DFT results

| crystal | symmetry | case | theory | result |
|---|---|---|---|---|
| Zr2AlC MAX phase | - | compare: mixture | DFT-PBEsol | volume calculated with the PBEsol functional 16.99 Å^3/atom; E_f (PBEsol) -0.707 eV atom⁻¹ |
| RbCu2Sb2 | C2/m, No. 12 | - | r²SCAN+rVV10 | bulk modulus B0 33 GPa |
| K2Sr(CO3)2 | R-3m, No. 166 | - | the study of doping limits (r²SCAN+rVV10, against HSE06's band edges) | n-type doping limit below the conduction band minimum 1.74 eV; lowest Fermi level attainable by p-type doping, referenced to the VBM 0.83 eV |
| Ti5Ni2Zn4(001) surface | I4/mmm, No. 139 | slab: large | BEEF-vdW, on RPBE's structures | E_ads of CO (BEEF-vdW) -0.45 eV |